Ni at the Σ5 (310)[001] symmetric tilt grain boundary in fcc Rh (1.09 solute atoms/nm²) was studied in RPBE (remark: the same calculation in r2SCAN missed its lab check), where its segregation energy from its most stable site in bulk Rh (negative if bound) (most stable site) equals -0.17 eV.